First-principles data

At the DFT (r2SCAN) level, the neutral Si vacancy (V_{Si}) in LaMnSiN (P4/nmm) (32-atom cell, from the pure elements) shows an E_form of 3.09 eV.